DFT results

* reaction Ru(C6H6)* → Ru(cyclo[CCHCHCHCHCH])* + H* on Ru(0001): r2SCAN+rVV10//rev-vdW-DF2 (remark: this method puts whole depositions too far uphill) reaction energy with each species adsorbed separately -0.34 eV